According to r²SCAN, YbAuCd (No. 62) has an avg. Bader charge (Yb) of 1.42 e, an avg. Bader charge (Au) of -1.38 e and an avg. Bader charge (Cd) of -0.04 e.